DFT results

HSE06 ΔSCF on r²SCAN geometries gives the (F_N + Ca_Ga) complex in wurtzite gallium nitride [P63mc] (charge +1, atom: Ca with 3 N at 2.21 to 2.24 Å and 1 F at 2.22 Å, part of the defect) (remark: such values missed their lab check, which had only other elements) a Ca 2p core-level binding energy shift relative to substitutional Ca on the Ga site in charge state -1 of 1.66 eV.